Simulation summary

Q: What does HSE06 give for an O_P-V_In pair in zinc-blende InP (F-43m) (q = -1, S = 1/2, approximate Cs symmetry)?
A: The total spin-up minus spin-down population of the In atoms is 0.04 electrons, the total spin-up minus spin-down population of the O atoms is 0.00 electrons and the total spin-up minus spin-down population of the P atoms is 0.96 electrons.